Calculations on a perovskite CaTiO$_{3}$ supercell of 8 formula units with 2 Ca replaced by Y and another 1 Ca removed (lowest in energy of the configurations tested, no applied stress, space group Pm) with r2SCAN+rVV10 (remark: not checked against measurements) yield a relative contribution of O orbitals to the VB edge of 0.95, a Ti-projected weight of the conduction band edge of 0.93 and an O-projected weight of the conduction band edge of 0.05.
Calculations on the decomposition CH$_{3}$NHCH$_{2}$* → CH$_{3}$NHCH* + H* over Ni-terminated δ-Ni$_{2}$Si(100), indexed with b < a < c with harmonic transition-state theory on r2SCAN+rVV10//rev-vdW-DF2 (remark: the same calculation in rev-vdW-DF2 missed its lab check on barriers) yield a log₁₀ of the forward rate constant k$_{f}$ (s⁻¹) at 200 °C of 6.6, a log₁₀ of the forward rate constant k$_{f}$ (s⁻¹) at 300 °C of 7.8, a log₁₀ of the forward rate constant k$_{f}$ (s⁻¹) at 400 °C of 8.6 and a log10 of the backward rate constant in site⁻¹ s⁻¹ at 300 °C and unit coverages of 9.1.
Calculations on near-interfacial V_In defect with one H atom added, a-HfO$_{2}$ on a-In$_{2}$O$_{3}$ (at a depth of 3.0 Å in amorphous In$_{2}$O$_{3}$ from interface 1) with DFT-r2SCAN (remark: one site in one model; includes a wider rearrangement of the stack; not checked against measurements) yield a binding energy (positive if bound) relative to interstitial H 4.9 Å into the amorphous In$_{2}$O$_{3}$, Fermi level at the VBM of amorphous In$_{2}$O$_{3}$ of -0.15 eV, an E$_{bind}$ (> 0 if bound) relative to interstitial H 4.9 Å into amorphous In$_{2}$O$_{3}$, E$_{F}$ at mid-gap (a-In$_{2}$O$_{3}$) of 1.02 eV and a H dissociation energy to interstitial H 4.9 Å into a-In$_{2}$O$_{3}$, E$_{F}$ at the CBM of a-In$_{2}$O$_{3}$ of 2.38 eV.
With DFT-HSE06, we obtain for ZrPtAl in P-62c (r2SCAN structure) a specific Sharvin conductance, (0001) plane of 0.400 ×10¹⁵ S/m², a specific Sharvin conductance, (10$\bar{1}$0) plane of 0.185 ×10¹⁵ S/m², a specific Sharvin conductance, (11$\bar{2}$0) plane of 0.189 ×10¹⁵ S/m² and a specific Sharvin conductance, (10$\bar{1}$1) plane of 0.295 ×10¹⁵ S/m².
With DD-PBE0 on HSE06 geometries, we obtain for a complex of the Ga vacancy and a substitutional Si impurity at the Ga site (V$_{Ga}$–Si$_{Ga}$) in GaN (charge 0, spin 1, about C1 symmetry, nucleus: N with 3 Ga at 1.92 to 1.93 Å, with the most spin) (remark: the ground state is unsure) an isotropic part of the nitrogen-14 hyperfine tensor of 16.6 MHz, a dipolar hyperfine coupling T of ¹⁴N (A∥ = A$_{iso}$ + 2T) of 18.6 MHz, an e²Qq/h (¹⁴N) of 3.98 MHz and a net unpaired spin inside the atomic Voronoi polyhedron of 0.817 electrons.
Calculations on lone lithium atom on a free-standing one-layer h-BN membrane with a 21.8° pentagon/heptagon tilt grain boundary of the N-N bonded type (in its adsorbed configuration, reached from the upper face) with r2SCAN+rVV10 yield a Bader charge of Li of 0.24 e, a Hirshfeld spin population of Li, N↑ − N↓ of 0.68 μ_B, a net spin moment of 1 μ_B and a d$_{min}$(Li–N) of 2.24 Å.
With r2SCAN+rVV10, we obtain for the band of the O-H stretch of weakly hydrogen-bonded OH bonded to Si (one mode per cell) at the reacting site after the step O-H* + SiMe3(NMe2) → O-SiMe3* + HNMe2 on 4H-SiC(0001), with one OH on each top Si atom (1.0 nm² cell) (remark: an idealized termination; the product may have lower forms) a harmonic normal-mode frequency of 3691 cm-1 and a harmonic frequency of the deuterated isotopologue (D replacing H) of 2686 cm-1.
With DFT-r2SCAN, we obtain for orthorhombic OsB$_{2}$ (r²SCAN meta-GGA geometry, axes labelled b, c, a from longest to shortest) an average carrier speed at the Fermi level of 6.82 ×10⁵ m/s.
With transition-state theory on RPBE//r2SCAN+rVV10, we obtain for the reaction CH2* → CH* + H* (decomposition of an adsorbed fragment; the group's H moves to a surface Si atom that is two bonds from its site) bridging the two atoms of one dimer (Si and Si) on otherwise clean Si(001)-2×1 (2.36 nm² cell) (remark: r2SCAN+rVV10 missed its lab check on barriers) a log10(k/s⁻¹) at 400 °C of -2.6, a log10(k/s⁻¹) at 600 °C of 1.0, a log10(k/s⁻¹) at 800 °C of 3.3 and a log10(k/s⁻¹) at 1000 °C of 4.9.
Calculations on dissociation of adsorbed Nb(CH$_{3}$)$_{2}$Cl$_{2}$ into Nb(CH$_{3}$)$_{2}$Cl* and Cl* on Si-terminated NbSi$_{2}$(10$\bar{1}$2) with rev-vdW-DF2 (remark: the barrier may be far too high, as the path may not begin at the reactant's lowest pose) yield a breaking Nb-Cl bond distance at the TS of 2.94 Å, a magnitude of the imaginary frequency at the transition state in the rigid-slab approximation of 108 cm-1, a net Bader charge on the adsorbate in the activated complex of -0.92 e and a ΔE$_{ZPE}$‡ for the forward reaction of -0.02 eV.
With LAK on r2SCAN geometries, we obtain for Si-doped InAs (F-43m, 5.6×10²⁰ cm⁻³, 3.12% of As sites substituted) (periodic dopant array, charge state q = 0, cell fixed to the undoped r2SCAN+rVV10 lattice, no SOC) (remark: not checked against measurements) a hole–dopant scattering potential (rms matrix element × cell volume) for states 0.52 Å⁻¹ apart and 0.24 eV from the band edge of 72 eV Å³.
With r2SCAN with spin–orbit coupling, we obtain for hexagonal Pd$_{2}$Si in P$\bar{6}$2m, No. 189 (after r2SCAN structural relaxation) an average carrier speed at the Fermi level of 7.62 ×10⁵ m/s.
Calculations on a substitutional Ca impurity at the Si site (Ca$_{Si}$) in zincblende Ge$_{0.5}$Si$_{0.5}$ in F$\bar{4}$3m, No. 216 with G₀W₀@r2SCAN + r2SCAN relaxation energies (remark: a charge may not be stable; not converged with the cell's size; not checked against measurements) yield a (−1/−2) level relative to the valence band maximum of 0.78 eV.
With RPBE//rev-vdW-DF2, we obtain for the reaction CHCHCHCHCH* + O* → CHCHCHCHC* + OH* on Ru(10-11) (remark: not checked against measurements) a reaction energy for separately adsorbed reactants and products of -0.03 eV.
Calculations on WSi$_{2}$ (C11b) (211) twin boundary with Ti on Si sites (areal solute density 1/0.85 nm⁻²) with DFT-PBEsol (remark: not checked against measurements) yield a free-surface minus interface segregation energy per solute atom (Rice-Wang, negative = embrittling), with the most stable site on either fracture surface of 0.91 eV.
With ωB97X-D3(BJ), we obtain for gaseous RuCl2Br2 (name: dibromodichlororuthenium) a ruthenium–chlorine distance (centre to ligand) of 2.160 Å, a ruthenium–bromine distance (centre to ligand) of 2.297 Å, an angle between two Ru–Br bonds of 106 °, a minimum bond angle θ(Br–Ru–Cl) of 109 °, a max. bond angle Br-Ru-Cl of 110 ° and an angle between two Ru–Cl bonds of 113 °.